Simulation summary

Within r2SCAN, the Ti-O pair (Ti on Nb's site and interstitial O) in Nb (space group Im-3m) (108-site supercell, 3.69 Å apart, sharing 2 host neighbours, O beside 6 Nb) is found to have a shortest O-Nb distance of 2.05 Å.